{"formula": "YOs", "sg": "P63/mmc", "xc": "r²SCAN", "enthalpy of formation [eV atom⁻¹]": -0.27}
{"formula": "TaAgZn2", "sg": "P4mm", "xc": "GGA-PBEsol", "enthalpy of formation [eV atom⁻¹]": 0.03}
{"formula": "GaB2Sb3", "sg": "P3m1", "xc": "HSE", "remark": "doubtful: it includes the strain energy of another functional's geometry", "enthalpy of formation [eV atom⁻¹]": 0.29}
{"formula": "Zr2NiP", "sg": "Amm2", "xc": "GGA-PBEsol", "enthalpy of formation [eV atom⁻¹]": -1.07}
{"formula": "Sn4CdS3Se2", "sg": "I4mm", "xc": "vdW-DF-cx", "enthalpy of formation [eV atom⁻¹]": -0.63}
{"formula": "Ti2TaC3", "sg": "Immm", "xc": "DFT-LDA", "enthalpy of formation [eV atom⁻¹]": -0.90}
{"formula": "Ta2WTi", "sg": "Fm-3m", "xc": "SevenNet-l3i5 (machine-learned potential)", "enthalpy of formation [eV atom⁻¹]": -0.05}
{"formula": "OsOI2", "sg": "Immm", "xc": "HSE06+D3(BJ)", "enthalpy of formation [eV atom⁻¹]": -0.48}
{"formula": "MoPt2-type WPt2", "xc": "OFR2", "enthalpy of formation [eV atom⁻¹]": -0.35}
{"formula": "HfPt2Si2", "sg": "I4/mmm", "xc": "r²SCAN", "enthalpy of formation [eV atom⁻¹]": -0.76}
{"formula": "Ru2PtAl3", "sg": "P4/mmm", "xc": "WC", "enthalpy of formation [eV atom⁻¹]": -0.80}
{"formula": "Co4AlIn2Ge", "sg": "Pmmm", "xc": "optB86b-vdW", "remark": "doubtful: it includes the strain energy of another functional's geometry", "enthalpy of formation [eV atom⁻¹]": -0.04}
{"formula": "ZrTa3C4", "sg": "Pm-3m", "xc": "WC", "enthalpy of formation [eV atom⁻¹]": -0.76}
{"formula": "antiperovskite Sr3SnO", "sg": "Pm-3m", "xc": "MACE-MPA-0 (machine-learned potential)", "enthalpy of formation [eV atom⁻¹]": -1.57}
{"formula": "BaSrPtGe", "sg": "R3m", "xc": "DFT-LDA", "enthalpy of formation [eV atom⁻¹]": -0.70}
{"formula": "MgLaIr2Ge2", "sg": "P-3m1", "xc": "vdW-DF-cx", "remark": "doubtful: it includes the strain energy of another functional's geometry", "enthalpy of formation [eV atom⁻¹]": -0.64}